Simulation summary

[r²SCAN] TaIrGe [P-43m, No. 215]: calculated density = 13.17 g/cc, mean NN distance = 2.597 Å, length of lattice vector a = 6.081 Å, avg. distance from Ir to its 8 NNs = 2.635 Å
[r2SCAN+rVV10] BaCuCrAs2 [I-4m2, No. 119], V_{Cr}^{0} center, periodic cell with 25 atoms: near-Fermi-level density of states (DOS, window half-width ≈ 0.4 eV) = 0.406 states/eV per atom, spin polarization near the Fermi level = 78.70 %, net μ_spin per cell = 9 μB, largest atomic spin magnetic moment = 2.889 μB